Simulation summary

formula & symmetry & method & result & expt. \\
\hline
Tl2Hg3Ge2Se8 & C2 & HSE06 & calculated E_gap 1.72 eV & - \\
L10 NiZn & - & r2SCAN & calculated E_gap 0.00 eV & - \\
Sr₂Pb₂EuCu₃O₈ & No. 123 & r2SCAN & calculated smallest direct gap 0.18 eV & - \\
Ba2PbHfO6 & Fm-3m & HSE06 & E_f -2.57 eV per atom & - \\
LiBeAs & No. 160 & r2SCAN & crystal density 3.69 g cm⁻³; energy above the lowest-energy combination of other phases 42 meV per atom; energy of cohesion 3.29 eV per atom & LiBeAs (ZrSiS type, P4/nmm): density = 3.41 g/cm³ (single crystal) \\
UNiBi₂ & No. 129 & PBEsol & net magnetization 0.00 μ_B/atom & - \\
Sr2NBr & R-3m & PBE & E_f -1.29 eV per atom & - \\
TaP₂ & No. 36 & r2SCAN & mean atomic volume 16.1 A^3/atom & - \\